Simulation summary

Calculations on Ti5Ta [P2/m] with DFT-PBEsol (remark: doubtful: it relaxed to a cell whose proportions differ from the given one's by over 8%) yield a B_0 of 129 GPa.

With DFT-PBEsol, we obtain for YMn3AlGa3O12 [R-3] (remark: not the ground state) a B_0 of 215 GPa.

With DFT-PBEsol, we obtain for ZrTiCu [P4/nmm] a B_0 of 121 GPa.

With rigid-ion Morse (force field), we obtain for strontium aluminum oxide (Sr2Al2O5) [Ima2, No. 46] a B_0 of 133 GPa.